Q: What does ωB97M-V//ωB97X-D3(BJ) give for gaseous Ru(CO)3(N2)⁺ (cation of: tricarbonyl(dinitrogen)ruthenium)?
A: The 2S+1 (ground state) is 2.

Q: What does ωB97M-V//PBE0-D3(BJ) give for gaseous ZrF (remark: a ground state's spin is unsure)?
A: The ground-state 2S+1 is 2.

Task: estimate the ωB97M-V//ωB97X-D3(BJ) result for gaseous CFI2⁻ (anion of: fluorodiiodomethyl radical).
Answer: 2S+1 (ground state) 1

Task: estimate the ωB97M-V//ωB97X-D3(BJ) result for gaseous CuMe2⁻ (anion of: dimethylcopper).
Answer: 2S+1 (ground state) 1

Q: What does ωB97M-V//PBE0-D3(BJ) give for gaseous MoCl5(C2H4)?
A: The ground-state 2S+1 is 2.

Q: What does ωB97M-V//PBE0-D3(BJ) give for gaseous W(CO)5(N2)?
A: The ground-state 2S+1 is 1.

Task: estimate the ωB97M-V//ωB97X-D3(BJ) result for gaseous CoCp(CO)(N2) (name: carbonyl(cyclopentadienyl)(dinitrogen)cobalt) (remark: a ground state's spin is unsure).
Answer: 2S+1 (ground state) 1

Task: estimate the ωB97M-V//ωB97X-D3(BJ) result for gaseous CoMe⁻ (anion of: methylcobalt) (remark: a ground state's spin is unsure).
Answer: 2S+1 (ground state) 4

Task: estimate the ωB97M-V//ωB97X-D3(BJ) result for gaseous FeOCl⁻ (anion of: chlorooxoiron).
Answer: 2S+1 (ground state) 5

Task: estimate the ωB97M-V//PBE0-D3(BJ) result for gaseous Cu(hfac)2(NMe3) (hfac: hexafluoroacetylacetonato).
Answer: ground-state 2S+1 2

Task: estimate the ωB97M-V//ωB97X-D3(BJ) result for gaseous MoO2(OH)⁻ (anion of: hydroxodioxomolybdenum).
Answer: 2S+1 (ground state) 1

Task: estimate the ωB97M-V//ωB97X-D3(BJ) result for gaseous VCl2 (name: vanadium dichloride).
Answer: 2S+1 (ground state) 4